Compound  Space group  System  Functional  Remark  Result
ZrTi2O6  C2, no. 5  v_O^{0} (site 2 of 3), 36-atom simulation cell  evGW@r²SCAN  doubtful  calculated widest gap near the Fermi level 4.476 eV
PbPdO2  Imma, no. 74  v_Pb^{0}, 32-atom simulation cell  HSE06  -  density of states within about 0.4 eV of the Fermi level 0.251 states/eV per atom
Hf4TiCN4  I4/m, no. 87  -  HSE06  -  density of states within about 0.4 eV of the Fermi level 0.256 states/eV per atom
Mg5MnPt6  Immm, no. 71  v_Pt^{0} (next to 6 Mg, 2 Mn and 4 Pt), 24-atom simulation cell  r²SCAN+rVV10  -  density of states within about 0.4 eV of the Fermi level 0.263 states/eV per atom; spin polarisation near the Fermi level -6.27 %; net spin moment of the cell 9.103 μB; largest spin moment on one atom 4.236 μB
ZnHg3S2Se2  C2  -  MACE-MPA-0 (machine-learned potential)  -  transverse speed of sound in a polycrystal 1.522 km/s; elastic Debye temperature 169.8 K
Pd2Ge  P31m, no. 157  In_Ge (site 1 of 2), 1 of 9 replaced  rev-vdW-DF2  doubtful: it includes the strain energy of another functional's geometry  substitution energy 0.69 eV
PtCuPS2  Cmc21, no. 36  Ar_i^{0}, 30-atom simulation cell  PBEsol  -  largest shift of a host atom 0.300 Å
NiPtO3  R-3, no. 148  -  SevenNet-l3i5 (machine-learned potential)  not the ground state  volume 11.0 Å³/atom
Co3Cu4  Imm2, no. 44  -  PBEsol  -  longitudinal speed of sound in a polycrystal 5.606 km/s; transverse speed of sound in a polycrystal 2.846 km/s; elastic Debye temperature 428.0 K
Heusler HfPd2Sn  Fm-3m, no. 225  -  optB88-vdW  -  density of states within about 0.2 eV of the Fermi level 0.409 states/eV per atom; mean Fermi velocity 5.354 10⁵ m/s
Sn4PtS10  C2/m, no. 12  -  rev-vdW-DF2  -  volume 22.2 Å³/atom
Sr2Mg3GaSn4  P-4m2  neutral Ga-on-Sn antisite (site 2 of 3), 30-atom cell, from the pure elements  PBEsol  doubtful  defect formation energy 0.25 eV
C40 CrSi2  -  Te_Si, 1 of 18 replaced  MACE-MPA-0 (machine-learned potential)  -  substitution energy 3.59 eV
TiTaRu6  P4/mmm, no. 123  v_Ru^{0} (next to 8 Ru, 2 Ta and 2 Ti), 32-atom supercell, elemental reference states  r2SCAN  -  defect formation energy 2.03 eV
AlB2-type VB2  P6/mmm  Na substituting for V, 1 in 8  MACE-MPA-0 (machine-learned potential)  -  substitution energy 4.14 eV
FeCo5Al6  Cmmm  -  EAM (force field)  -  bulk modulus 129 GPa
AgCuS6  C2/m, no. 12  nanosheet, 1L  r²SCAN+D3(BJ)  -  density of states within about 0.2 eV of the Fermi level 0.341 states/eV per atom
ordered In0.5Ga0.5O  R-3m, no. 166  (11-20) surface, film 6.0 angstroms in thickness  LDA  -  work function 4.82 eV
Cd4SnS3Te2  R3m  (11-20) surface, 4.1 Å film  PBEsol  -  electron affinity 3.42 eV
TaNbWAl9  Fmm2  Zn substituting for Al (next to 8 Al, 2 Nb, 1 Ta and 1 W), 1 in 27  r2SCAN  -  lattice constant a 5.396 Å; lattice constant b 8.440 Å; lattice constant c 16.19 Å; mean distance from the doped site to its 12 nearest neighbours 2.794 Å; change in volume per atom -0.214 %
alpha-As2Te3  C2/m  V substituting for Te (site 1 of 3), 8.33% V  BEEF-vdW  doubtful: the moment doesn't fit the electron count, so bands are partly filled on this k-mesh  calculated gap between filled and empty levels 0.000 eV
Pb4Cd2Se5Te  P-3m1  neutral Pb-on-Se antisite (site 1 of 3), 36-atom cell  r2SCAN  -  net spin moment of the cell 0.000 μB; largest spin moment on one atom 0.000 μB
InCuGa2O4  P-1, no. 2  Br_O (site 2 of 4), 1 of 16 replaced  r2SCAN  -  density of states within about 0.4 eV of the Fermi level 0.105 states/eV per atom
U2Pt2In  P42/mnm  -  SevenNet-0 (machine-learned potential)  -  volume 21.4 Å³/atom
ordered Ga0.375Al0.625As  Pm, no. 6  v_As^{0} (site 3 of 8), 32-atom supercell, elemental reference states  HSE06  doubtful: it includes the strain energy of another functional's geometry  defect formation energy 4.39 eV
CaSn2S5  Pmmn  -  HISS  -  calculated band gap 2.71 eV
GdPd2Si  Pnma, no. 62  (100) surface, film 7.3 angstroms in thickness  r2SCAN  -  density of states within about 0.2 eV of the Fermi level 0.557 states/eV per atom; spin polarisation near the Fermi level 6.12 %; largest spin moment on one atom 7.163 μB
YRhPt2  P4/mmm, no. 123  Y_i^{0}, 32-atom supercell, elemental reference states  PBEsol  doubtful: the cell, or its vacuum, may be too small for this result  defect formation energy 2.58 eV
UPdGa  P-62m, no. 189  -  PBEsol  -  volume 18.5 Å³/atom
Pd7CuP2  I4/mmm, no. 139  (100) surface, film 3.9 angstroms in thickness  r²SCAN+SOC  doubtful: it includes the strain energy of another functional's geometry  surface energy 1.29 J/m2
Ba8Au2P  C2/m, no. 12  -  PBEsol  -  energy of formation -0.44 eV/atom
PrRu2P2  I4/mmm, no. 139  -  HSE06  -  density of states within about 0.2 eV of the Fermi level 0.298 states/eV per atom; spin polarisation near the Fermi level 3.90 %; largest spin moment on one atom 2.000 μB